r2SCAN run on L12 Ni3Ge, Mo_{Ge}, dopant: Mo, 25% finished: mean density of states in a window of roughly ±0.4 eV centred on EF = 0.677 states/eV per atom
r2SCAN+D3(BJ)-ATM run on Zn4SnGeO8 in C2/m, neutral V_{O} (next to 1 Ge and 3 Zn), pure-element reservoirs, 28-atom supercell finished: E_form = 4.61 eV